* Mg13GeO12 (R-3m): DFT-r2SCAN minimum principal-axis plasma energy ħω_p,min 0.00 eV, intermediate-to-maximum principal plasma frequency ratio 1, solar absorptance α_s (flat surface) 63 %, luminous transmittance in daylight (200 nm film) 4 %, −ε_1/ε_2 at 555 nm 0.00, reflectance R at λ = 555 nm 25 %
* Hf4C3 (C2/m), wavelength: 3000, thickness: 10: DFT-r2SCAN minimum principal-axis plasma energy ħω_p,min 2.71 eV, intermediate-to-maximum principal plasma frequency ratio 0.80, reflectance R at λ = 3000 nm 83 %, −ε_1/ε_2 at 3000 nm 1.39, CIELAB L* 71, a* (+ red, − green) 1
* MgHf3S6 (C2/m), wavelength: 633, thickness: 10: r²SCAN+rVV10 minimum principal-axis plasma energy ħω_p,min 1.90 eV, intermediate-to-maximum principal plasma frequency ratio 0.99, energy width ΔE of the transparent range above the lowest plasmon resonance 0.98 eV, reflectance R at λ = 633 nm 10 %, −ε_1/ε_2 at 633 nm 0.00, CIELAB L* 47
* Rb12BaSn5I12 (P3m1), wavelength: 555, thickness: 200: DFT-r2SCAN minimum principal-axis plasma energy ħω_p,min 0.00 eV, intermediate-to-maximum principal plasma frequency ratio 1, energy width ΔE of the transparent range above the lowest plasmon resonance 0.00 eV, reflectance R at λ = 555 nm 22 %, −ε_1/ε_2 at 555 nm 0.00, CIELAB L* 54